First-principles data

Compound & Symmetry & Functional & G-modulus [GPa] & Elastic modulus (E) [GPa] \\
\hline
Sc7Ni2Te2 & Imm2 & r2SCAN & 39 & 101 \\
CuBe2GaSe4 & I-42m & r2SCAN & 42 & 107 \\
Bi2SiO5 & Cmc21 & r2SCAN+rVV10 & 53 & 133 \\
orthorhombic PdSn & - & r2SCAN & 40 & 106.4 \\